Simulation summary

[DFT-r2SCAN] Ag2CdSTe in No. 156: lowest optical-branch frequency at the BZ center (negative for an imaginary mode) = 30.78 cm-1
[DFT-r2SCAN] Zn5Al2 in C2/c: density = 5.998 g/cc, mean nearest-neighbour (NN) spacing = 2.674 Å, a = 12.14 Å, b = 4.690 Å, lattice constant c = 7.412 Å, interaxial angle β in the conventional cell = 91.74 °
[DFT-HSE06] HgMg2S3 in No. 156, using the PbMg2S3 cell parameters: mean nearest-neighbour (NN) spacing = 2.551 Å, average distance from the Hg site to its 4 nearest neighbors = 2.631 Å
[optPBE-vdW] Sr3Ag2Zn2As4 in No. 164: theoretical band gap E_g = 0.00 eV
[rev-vdW-DF2] massicot (PbO), under 1 GPa: directional harmonic mean hole mass ⟨1/m_h*⟩⁻¹ = 1.943 m_0
[DFT-HSE06] InGaAl3Sb5 in No. 160, ordered R3m structure with 7% unlike-atom pairs (remark: doubtful: it includes the strain energy of another functional's geometry): total energy with respect to the R3m configuration with 14% unlike-atom pairs = 0.674 meV per atom
[DFT-r2SCAN] Pd8Ga2Bi in C2/m, on the lattice of Pd8Si2Bi: density of states within about 0.4 eV of the Fermi energy = 0.388 states/eV per atom
[HSE12s] Co3Ag4Cu5 in No. 156: density of states within about 0.4 eV of the Fermi energy = 0.251 states/eV per atom, spin polarisation in the vicinity of the Fermi level = -8.89 %, largest single-site spin moment (m_max) = 2.515 μ_B